First-principles data

As measured, ZrO2 (monoclinic, P21/c) has a mean surface energy of 3.4 J/m² (surface enthalpy, anhydrous surface, averaged over facets, calorimetry on nanoparticles). We ran GGA-PBEsol on the (100) facet of rutile-type zirconium(IV) oxide (9.8 Å slab) and found that its E_surf is 1.27 J/m2.
When neutral P on the B site (next to 3 N and 1 P) in B₂NP (space group R3m) (simulation box of 28 atoms) is calculated with HSE03, the theoretical largest Eg near the Fermi energy is 0.854 eV and the theoretical energy gap between occupied and unoccupied states is 0.854 eV.
When Al substituting for Si (10-fold site) in ZrTiGe2Si2 (space group C2) (12.5% Al) is calculated with LDA, the D(E) averaged from about 0.4 eV below to about 0.4 eV above EF is 0.392 states/eV per atom.
We ran GGA-PBE on ZrTi3O8 (space group Cmmm) and found that its heat of formation is -3.10 eV/atom.